First-principles data

- sodium and gallium co-doped ZnO, rocksalt phase, at 16.7% and 16.7% of the cation sites, respectively, stress-free, one quasi-random Zn32Na8Ga8O48 cell: r2SCAN+rVV10 effective coordination number around O 5.6, mean bond length around O 2.113 angstrom
- clean diamond(001)-(2×1) surface, neutral Si atom on C's site, 1.01 nm² cell: rev-vdW-DF2//r2SCAN+rVV10 (remark: r2SCAN+rVV10 missed its lab check; includes a rearrangement of the surface; its electronic state is in doubt) E_seg, 9th → 1st (outermost) layer (negative if favorable) -3.45 eV, segregation energy to the 3rd atomic layer from the 9th, under a dimer row (negative = energetically favored) -1.28 eV
- amorphous In-Ga-O with In:Ga = 1:1, Ga atom (bonded to 5 O; 3.89 Å from the defect) at interstitial H (charge +1; as a hydroxyl; nearest metals Ga at 2.4 Å, Ga at 2.5 Å, In at 2.6 Å, In at 2.6 Å and In at 2.7 Å): LAK on r2SCAN geometries (remark: such values missed their lab check; a learned potential made the glass) gallium-71 quadrupolar coupling C_Q -13.8 MHz
- α-quartz SiO2(10-10) at a vicinal silanol density of 7.6 nm⁻², reaction O-H* + WF6 → O-WF5* + HF (first ligand exchange), 1.31 nm² cell: rev-vdW-DF2//r2SCAN+rVV10 (remark: not checked against measurements) E_ads before reaction (negative = bound) -0.24 eV, reaction energy with both reactants and products at infinite separation 0.27 eV, energy of reaction from isolated reactants to adsorbed products, before any product desorbs 0.36 eV, desorption energy of the gas-phase product -0.09 eV
- slab of hexagonal wurtzite AlN(0001) in contact on both sides with the (0001) surface of short-circuited ruthenium electrodes, 8 cation planes thick, hcp Ru strained to fit the film, abrupt single-domain model, with 2/3 N added for each outermost cation at its top interface, polarized away from the top interface: HSE06 band edges on the r2SCAN+rVV10 line-up (remark: this method missed its lab check) EC − EF at the interface that the polarisation points away from 1.92 eV, EC − EF at the interface that the polarisation points towards 3.23 eV, hole barrier height for polarization directed away from the interface 3.78 eV, φBp at the interface where P points from the film into the electrode 2.47 eV
- O dangling bond (backed by one Si) with added F near the interface of SiO2 on Si(001), 4.0 Å into the amorphous SiO2 from interface 1: HISS (remark: one site in one model; the site was built around H, so may be tight; a lower structure may be missing; the passivant doesn't stay bonded at the defect; the defect moves or rebonds away from this site; not checked against measurements) energy of passivation with F2 molecules as the source or sink of atoms (EF midway between the Si VBM and CBM, negative if exothermic) -1.22 eV, HF passivation energy E_pass with 1/2 H2 evolved (EF = Ev + Eg/2 of Si, exothermic if negative) 1.82 eV
- F_O in amorphous Ga-Zn oxide (Ga:Zn = 2:1), at an O site originally bonded to Ga at 1.81 Å, Ga at 1.88 Å, Zn at 1.99 Å: HSE06 (relaxed in HSE06) (remark: a learned potential made the glass; not checked against measurements; one site in one model; one of its charges may have a lower form; includes a lasting rearrangement of the glass) charge-state transition level (−/+) under the CBM -0.09 eV
- SiH2Cl2 on the Si-terminated RhSi(011) surface (MnP type, axes b < a < c) with a precoverage of 10.1 F per nm², 1.58 nm² cell: r2SCAN+rVV10//rev-vdW-DF2 (remark: the same calculation in rev-vdW-DF2 missed its lab check on clean surfaces; the surface itself rearranges; the layer rearranges into a lower form than its reference; an adsorbed state may be short-lived; the layer has a lower arrangement that the search missed; may include a further rebuilding of the surface) ΔE_ads relative to the clean surface (positive = weaker adsorption) 0.02 eV